an O vacancy with added H near the interface of Al2O3 on GaN(0001), 2.7 Å into the amorphous Al2O3 from interface 1, the Ga face, (0001), of GaN against Al2O3
functional: HSE
remark: one site in one model; includes a wider rearrangement of the stack; a lower structure may be missing; the passivant doesn't stay bonded at the defect; its depth differs with its charge; not checked against measurements
E_bind(H) referenced to H interstitial 5.1 Å deep in a-Al₂O₃, E_F = E_V of GaN, positive for binding: -1.63 eV
binding energy of H relative to an interstitial H 5.1 Å into the amorphous Al₂O₃, E_F at the GaN midgap (positive = bound): -1.63 eV